In4P3As (Amm2) by HSE06 → theoretical band gap 1.0 eV
GeSi3O8 (Cmmm), +1.12% shear deformation between [010] and [001] by rSCAN → theoretical band gap 4.6 eV